We ran TASK on an As dangling bond backed by one each of As, Ga and In, with an OH group added, near the interface of Al2O3 on As-terminated In0.5Ga0.5As(001) (within In0.5Ga0.5As at 1.3 Å from interface 2, formed by Al2O3 and the lower In0.5Ga0.5As(001) surface terminated by arsenic) (remark: one site in one model; shallow levels aren't counted; a lower structure may be missing; the passivant doesn't stay bonded at the defect; the defect moves or rebonds away from this site; its depth differs with its charge) and found that its stable charge across the gap of In0.5Ga0.5As is -2 e.